Q: What does rev-vdW-DF2 give for adsorbed HCl on Rh(111) with preadsorbed Cl at 4.0 atoms/nm² (supercell area of 1.01 nm²) (remark: an adsorbed state may be short-lived)?
A: The shortest Cl–Rh bond length between adsorbate and surface is 2.64 Å and the length of the Cl–H bond in the adsorbed state is 1.31 Å.